Calculated properties

formula; space group; functional; result
orthorhombic VCrB₃ (vanadium chromium boride); No. 63; r²SCAN; bulk modulus K 259 GPa
tetragonal Zr₄Au₂C₃ (zirconium gold carbide); No. 123; r²SCAN; cell volume per atom 15.4 Å³/atom